DFT results

PtAu3 (space group I4/mmm, #139)
functional: DFT (r2SCAN)
enthalpy of formation: 0.03 eV/atom

Li3In3CrCl8 (space group C2/m)
functional: r2SCAN+U
enthalpy of formation: -1.43 eV/atom

Ba4AsI2Cl (space group P2/m, #10)
functional: r2SCAN+rVV10
enthalpy of formation: -1.83 eV/atom

CaAg6Ga4 (space group P-6m2, #187)
functional: DFT (r2SCAN)
enthalpy of formation: -0.12 eV/atom

Cr4Mn (space group I4/m, #87)
functional: DFT (r2SCAN)
enthalpy of formation: 0.04 eV/atom

ordered Ta0.8Nb0.2Mn (space group P4/mmm, #123)
functional: DFT (r2SCAN)
enthalpy of formation: -0.10 eV/atom

CsLa(SeO3)2 (space group C2/c, #15)
functional: DFT (r2SCAN)
enthalpy of formation: -1.91 eV/atom

IrSn3S (space group C2/c, #15)
functional: DFT (r2SCAN)
enthalpy of formation: -0.36 eV/atom

Ba2YMn2F11 (space group P32)
functional: r2SCAN+U
enthalpy of formation: -3.77 eV/atom

CsZnMnF6 (space group Imma, #74)
functional: r2SCAN+U
enthalpy of formation: -2.85 eV/atom

HfNb2B6 (space group P6/mmm)
functional: DFT (r2SCAN)
enthalpy of formation: -0.86 eV/atom

ordered Cs0.5K1.5O (space group Pn-3m, #224)
functional: r2SCAN+rVV10
enthalpy of formation: -1.15 eV/atom

ordered KNa0.5Li0.5S (space group Ibam, #72)
functional: DFT (r2SCAN)
enthalpy of formation: -1.34 eV/atom

PbBrCl (space group R-3m, #166)
functional: r2SCAN+rVV10
enthalpy of formation: -1.19 eV/atom

Rb3LaPu2Te6 (space group C2/m, #12)
functional: r2SCAN+rVV10
enthalpy of formation: -1.55 eV/atom

Sc3AlSe6 (space group Cmc21, #36)
functional: DFT (r2SCAN)
enthalpy of formation: -1.63 eV/atom